Simulation summary

The reaction [C4H10O3Si]H* + Hf(NMe2)4 → [C4H10O3Si]Hf(NMe2)3* + HNMe2 (Hf(NMe2)4 = tetrakis(dimethylamido)hafnium) at a full inhibitor layer of butyltrihydroxysilane (bound by Si(nBu)(OH)3 + OH* → SiC4H11O3* + H2O; 4.2 per nm²) on a-HfO₂ (6.7 OH/nm²) (lateral cell area: 1.19 nm²) was studied in r²SCAN+rVV10 (remark: not checked against measurements; one patch of a glass that a learned potential made; the reference layer relaxed to a lower form), where its transition-state energy (relative to the separated reactants) equals -0.53 eV, its activation barrier (from the adsorbed state) equals 0.22 eV, its reaction energy (from the separated reactants to the adsorbed products) equals -1.33 eV and its reaction energy (from the separated reactants to the separated products) equals -0.98 eV.